{"formula": "monoclinic AgGa2IS3", "sg": "Cm, No. 8", "xc": "TASK", "me* [m_e]": 0.33}
{"formula": "KIrTe2", "sg": "P63/mmc", "xc": "MACE-MPA-0+D3(BJ) (machine-learned potential)", "cell volume per atom [Å^3/atom]": 27}
{"formula": "triclinic Ge3PbSn2Te6", "sg": "P1, No. 1", "xc": "HSEsol", "calculated E_gap [eV]": 0.6}
{"formula": "Zn3CdS4", "sg": "Amm2", "xc": "Stillinger-Weber (force field)", "cell volume per atom [Å^3/atom]": 23}
{"formula": "rhombohedral B2BaGeO6", "sg": "R-3, No. 148", "case": "+0.75% uniaxial deformation along [0001]", "xc": "r2SCAN+D3(BJ)", "static k value": 10}
{"formula": "LiYS2", "sg": "P4/mmm", "xc": "SCAN0", "calculated minimum direct band gap [eV]": 2.294}
{"formula": "trigonal N5Ta2V2Zr", "sg": "P3m1, No. 156", "xc": "PBEsol", "formation energy from the elements [eV/atom]": -1.3}
{"formula": "tetragonal HfN2Sr", "sg": "P4/nmm, No. 129", "case": "cell parameters taken from BaHfN2", "xc": "r2SCAN+SOC", "calculated E_gap [eV]": 1.9}
{"formula": "monoclinic ordered Sn0.75Ge0.25Se", "sg": "Cm, No. 8", "case": "pressurized to 1.5 GPa", "xc": "LC-ωPBE", "calculated E_gap [eV]": 4.3}
{"formula": "cubic Br6PdTl2", "sg": "Fm-3m, No. 225", "xc": "PBEsol", "remark": "without LO-TO splitting", "highest-frequency Γ mode without LO–TO splitting [cm⁻¹]": 263}
{"formula": "cubic Cl6KV", "sg": "F-43m, No. 216", "xc": "PBEsol", "Hill shear modulus [GPa]": 3.05, "VRH-averaged elastic modulus E [GPa]": 8.26, "elastic tensor component C11 [GPa]": 11.67, "elastic tensor component C12 [GPa]": 8.39, "elastic tensor component C44 [GPa]": 4.60}
{"formula": "Hf2Co", "sg": "I4/mcm", "xc": "LDA", "remark": "doubtful: it includes the strain energy of another functional's geometry", "formation energy from the elements [eV/atom]": -0.3}
{"formula": "hexagonal Br2ISc", "sg": "P63/mmc, No. 194", "xc": "PET-OMat-S (machine-learned potential)", "cell volume per atom [Å^3/atom]": 34}
{"formula": "triclinic AlInNa2S3Se", "sg": "P1, No. 1", "xc": "TASK", "remark": "doubtful", "direction-averaged hole mass mh (harmonic mean) [m_e]": 0.973}
{"formula": "tetragonal As4CdGa2Sn", "sg": "I-42m, No. 121", "xc": "PBE0-1/3", "calculated E_gap [eV]": 1.7}
{"formula": "Cs3Ag3P2", "sg": "R-3m", "xc": "PBEsol", "direction-averaged hole mass mh (harmonic mean) [m_e]": 1.028, "Hill shear modulus [GPa]": 8.43, "VRH-averaged elastic modulus E [GPa]": 22.60, "elastic tensor component C11 [GPa]": 35.83, "elastic tensor component C12 [GPa]": 12.13}
{"formula": "ScGe2SbSe5", "sg": "Cm", "xc": "r2SCAN+rVV10", "cell volume per atom [Å^3/atom]": 25}
{"formula": "monoclinic PdTe5", "sg": "P2/m, No. 10", "xc": "PBEsol", "density of states N(E) averaged over approximately EF ± 0.2 eV [states/eV per atom]": 0.437}
{"formula": "V2GeO", "sg": "R3m", "xc": "HSE06", "remark": "doubtful: the cell isn't fully relaxed", "calculated E_gap [eV]": 0.0}
{"formula": "monoclinic BrCaCl5Pb2", "sg": "Cm, No. 8", "xc": "TASK", "remark": "doubtful", "me* [m_e]": 0.82}
{"formula": "tetragonal GeN4SnZn2", "sg": "I-4, No. 82", "case": "+0.5% uniaxial deformation along [001]", "xc": "r2SCAN", "cell volume per atom [Å^3/atom]": 12}
{"formula": "monoclinic La6N2SSe3", "sg": "C2, No. 5", "xc": "BLYP", "density of states N(E) averaged over approximately EF ± 0.4 eV [states/eV per atom]": 0.468}
{"formula": "orthorhombic AsGa2In2P3", "sg": "Fmm2, No. 42", "xc": "LDA", "cell volume per atom [Å^3/atom]": 23}
{"formula": "orthorhombic AlAs2Ga3Sb2", "sg": "Pmm2, No. 25", "case": "(100) plane strained biaxially by +0.8%", "xc": "HSE06", "remark": "without LO-TO splitting", "highest-frequency Γ mode without LO–TO splitting [cm⁻¹]": 355}
{"formula": "Zn5S2Te3", "sg": "I-4m2", "xc": "PBEsol", "B0 [GPa]": 59}
{"formula": "MoO3", "sg": "P63", "lab value": "MoO3 (Pnma): highest zone-centre phonon 996 cm⁻¹ (298 K, b_u Mo-O stretch, infrared)", "xc": "r2SCAN", "remark": "without LO-TO splitting", "highest-frequency Γ mode without LO–TO splitting [cm⁻¹]": 986}
{"formula": "Cd2Zn2TeS3", "sg": "Cm", "xc": "PBEsol", "θD from the mean sound velocity [K]": 243.7}
{"formula": "tetragonal AgAlBaGe2", "sg": "I-4m2, No. 119", "xc": "r2SCAN+D3(BJ)", "density of states N(E) averaged over approximately EF ± 0.2 eV [states/eV per atom]": 0.263}
{"formula": "tetragonal BaCu2Pt2", "sg": "I4/mmm, No. 139", "xc": "PBEsol", "elastic tensor component C33 [GPa]": 145.7, "elastic tensor component C44 [GPa]": 26.85, "free-carrier plasma energy averaged over all directions [eV]": 3.756, "bare in-plane plasma frequency ωp,ab [eV]": 3.178, "intraband plasma energy for polarisation parallel to the c axis [eV]": 4.703, "product of resistivity and electron mean free path, averaged over directions [10⁻¹⁶ Ω m²]": 18.56}
{"formula": "orthorhombic F2HNa3", "sg": "Immm, No. 71", "xc": "r2SCAN+D3(BJ)", "calculated minimum direct band gap [eV]": 6.058}
{"formula": "monoclinic Ba2CaO4Sr", "sg": "P2/m, No. 10", "xc": "PBEsol", "me* [m_e]": 0.52}
{"formula": "YFeSi2", "sg": "C2/m", "xc": "r2SCAN", "lattice constant a [Å]": 6.722, "cell parameter along the b axis [Å]": 3.873, "c lattice constant [Å]": 5.460, "density ρ [g/cm^3]": 5.144, "mean NN distance [Å]": 2.470, "average distance between Y and its 20 nearest neighbours [Å]": 3.357}